First-principles data

Sc3CBi [Cmcm]
functional: DFT-r2SCAN
unscreened plasma frequency: 3.20 eV
r.m.s. Fermi speed: 3.63 ×10⁵ m/s
figure of merit ρ0λ: 21.4 ×10⁻¹⁶ Ω m²
ħω_p,min: 1.18 eV
largest intraband plasma frequency: 4.84 eV
product of resistivity and electron mean free path along the most favourable axis: 10.4 ×10⁻¹⁶ Ω m²